DFT results

| compound | system | method | remark | binding energy Eb of the hafnium 4f7/2 level with respect to the vacuum level of the surface without adsorbates (calibrated to one measured line) [eV] |
|---|---|---|---|---|
| clean m-HfO2(001) | Hf atom (bonded to 3 N and 5 C, and to 2 O of the surface) of intact adsorbed HfCp(NMe2)3, areal coverage of 0.95 per square nanometer | PBEsol ΔSCF on r2SCAN+rVV10 geometries | its lab check passed, but had no case like this; the surface is metastable, as it has a lower form; partly dissociated, with a bond stretched by over 18%; its calibration, in a metal, may not carry over; a bond of the surface opens; less sure for a transition metal in a compound | 21.05 |